DFT results

Compound & Symmetry & System & Method & Result \\
\hline
1T-hafnium(IV) selenide & - & +0.5% [0001] uniaxial strain & PET-OMat-S+D3(BJ) (machine-learned potential) & volume per atom 24.4 Å3/atom \\
LaPd2Si & R-3m, rhombohedral & at the lattice parameters of LaPd2Ga & MS2 & density of states within about 0.2 eV of the Fermi energy 0.579 states/eV per atom; average Fermi velocity 5.229 10⁵ m/s \\